First-principles data

According to r2SCAN+rVV10, the C8H10BaN2O7(1 1 -1) surface [#15] (terminated by H2O (out of CH4O2N), with CH, C (out of CO), O (out of CO), H, BaCO, CH2ON (out of CH4O2N) and CON beneath) has a surface energy γ of 0.31 J/m^2.
In experiments on Na (bcc, Im-3m), the mean surface energy is 0.273 J/m² (polycrystal, ultrasonic measurement). At the r2SCAN meta-GGA level, the (100) surface of Na [Im-3m] (ending in Na over Na) shows a surface energy γ of 0.24 J/m^2.
According to r2SCAN meta-GGA, the Zn5Al3(1 1 0) surface [#65] (terminated by half a layer of Zn, with ZnAl beneath) has a surface energy γ of 0.75 J/m^2.
According to r2SCAN meta-GGA, the MgCrO4(1 1 2) surface [#63] (O-terminated, with O, O and CrO beneath) has a surface energy γ of 0.60 J/m^2.
At the r2SCAN meta-GGA level, the Sc5CP2(1 0 0) surface [#55] (Sc-terminated, with Sc and P beneath) shows a surface energy γ of 1.04 J/m^2.
At the r2SCAN meta-GGA level, the (010) surface of AgAsSeS [Pm] (ending in half a plane of AsS over AgSe) shows a surface energy γ of 0.25 J/m^2.
According to r2SCAN meta-GGA, the V2Pd3(0 0 1) surface [#139] (Pd-terminated, with V beneath) has a surface energy γ of 1.31 J/m^2.
At the r2SCAN+rVV10 level, the (11-20) surface of KZnAs [P63/mmc] (ending in half a plane of KZnAs over KZnAs) shows a surface energy γ of 0.72 J/m^2.
At the r2SCAN+rVV10 level, the (120) surface of Ca5Al2Bi6 [Pbam] (ending in half a plane of Ca over CaBi) shows a surface energy γ of 0.53 J/m^2.
At the r2SCAN+rVV10 level, the C12H8FeN10(2 0 -1) surface [#12] (H-terminated, with H (out of NH), C, C (out of CH), H, half a layer of C, C, H (out of CH), N, N, N (out of NH), 2 C, 2 N and Fe beneath) shows a surface energy γ of 0.20 J/m^2.
According to r2SCAN+rVV10, the AgCuIn2Se4(1 0 1) surface [#121] (terminated by half a layer of Cu, with Se beneath) has a surface energy γ of 0.69 J/m^2.
According to r2SCAN meta-GGA, the Cu2MnSiSe4(1 2 0) surface [#31] (CuSe-terminated, with MnSe and Se beneath) has a surface energy γ of 0.25 J/m^2.
At the r2SCAN+rVV10 level, the BaAgP(0001) surface [#194] (terminated by half a layer of Ba, with AgP beneath) (remark: The ionisation energy lies outside the usual range, so it may be wrong) shows a surface energy γ of 1.01 J/m^2.
According to r2SCAN meta-GGA, the rock-salt KH(2 1 0) surface (KH-terminated, with KH beneath) has a surface energy γ of 0.27 J/m^2.
At the r2SCAN meta-GGA level, the Ni2Ta9S6(10-10) surface [#189] (terminated by half a layer of TaS2, with Ta beneath) shows a surface energy γ of 1.24 J/m^2.
According to r2SCAN meta-GGA, the (010) surface of BaAg2SnS4 [I222] (ending in 2 S over BaAg2Sn) has a surface energy γ of 0.30 J/m^2.
According to r2SCAN meta-GGA, the (101) surface of PtS [P42/mmc] (ending in S over 2 Pt) has a surface energy γ of 0.93 J/m^2.
At the r2SCAN+rVV10 level, the (011) surface of KC6HO4Cl2·2H2O [P21/c] (ending in H (out of CHO) over O (out of CHO), H2Cl (out of C2H2OCl), H, half a plane of O, C2O (out of C2H2OCl), HO, CH (out of CHO), C, 2 O, HO, C2HCl, CO (out of CHO) and KO) shows a surface energy γ of 0.29 J/m^2.
At the r2SCAN meta-GGA level, the (010) surface of AgAlO2 [Pna21] (ending in O over AgAl) shows a surface energy γ of 1.59 J/m^2.
At the r2SCAN+U level, the (100) surface of ScCrF6 [Fm-3m] (ending in F over ScCrF4) shows a surface energy γ of 0.85 J/m^2.
At the r2SCAN meta-GGA level, the VCoP(1 0 0) surface [#62] (V-terminated, with Co beneath) shows a surface energy γ of 2.66 J/m^2.
At the r2SCAN+rVV10 level, the ordered CdSnSb1.5P0.5(0 0 1) surface [#5] (terminated by half a layer of Sb, with Cd beneath) shows a surface energy γ of 0.57 J/m^2.
According to r2SCAN meta-GGA, the Ga2Al3O8(1 1 1) surface [#12] (O-terminated, with O and Al beneath) has a surface energy γ of 0.79 J/m^2.
According to r2SCAN meta-GGA, the CaBi2O6(1 0 1) surface [#136] (O-terminated, with BiO beneath) has a surface energy γ of 1.02 J/m^2.
At the r2SCAN meta-GGA level, the (010) surface of Ag3SiF7 [Cm] (ending in Ag over 2 F) shows a surface energy γ of 0.31 J/m^2.
According to r2SCAN meta-GGA, the Ag3BiCd2O6(0 1 0) surface [#12] (Cd-terminated, with AgO2 beneath) has a surface energy γ of 0.63 J/m^2.
At the r2SCAN meta-GGA level, the (001) surface of Cu5Cr2O10 [P-1] (ending in O over O and Cu) shows a surface energy γ of 0.25 J/m^2.
At the r2SCAN+rVV10 level, the ordered InSb0.25As0.75(1 0 0) surface [#215] (terminated by half a layer of As, with 2 In beneath) shows a surface energy γ of 0.83 J/m^2.
At the r2SCAN meta-GGA level, the (0 1 0) face of LiZn(CO3)(OH) [#31] (O-terminated, with Zn beneath) shows a surface energy γ of 0.70 J/m^2.
According to r2SCAN meta-GGA, the (011) surface of ScVO2(SeO3)2 [P21/c] (ending in half a plane of O over Se, O, O, half a plane of O and ScO) has a surface energy γ of 0.36 J/m^2.
At the r2SCAN meta-GGA level, the gamma-MoC(0001) surface [#187] (terminated by half a layer of C, with Mo beneath) shows a surface energy γ of 4.24 J/m^2.
At the r2SCAN meta-GGA level, the Heusler Co2TiGe(1 1 0) surface (Co2TiGe-terminated, with Co2TiGe beneath) shows a surface energy γ of 2.20 J/m^2.